DFT results

Sc2GaAlO6 (space group R3) by DFT-PBE (remark: without LO-TO splitting) -> ω_max(Γ) 648 cm⁻¹
B2 ruthenium aluminide by DFT (LDA) (remark: without LO-TO splitting) -> ω_max(Γ) 326 cm⁻¹
WTa5C6 (space group #12) by PET-OMat-S (machine-learned potential) (remark: without LO-TO splitting) -> ω_max(Γ) 655 cm⁻¹
Nb2Ti2Si3Ge (space group #25) by PET-OMAD-S (machine-learned potential) (remark: without LO-TO splitting) -> ω_max(Γ) 429 cm⁻¹